DFT results

Within r2SCAN+rVV10, amorphous Hf-Si-O-N (cation ratio Hf:Si = 92:8, N/(N+O) = 0.16) (remark: a learned potential made the glass; this method failed its lab check; its conductivities tend to be low) is found to have an Allen–Feldman (AF) thermal conductivity at T = 300 K of 0.815 W/(m K) and a Dth at 300 K of 0.326 mm²/s.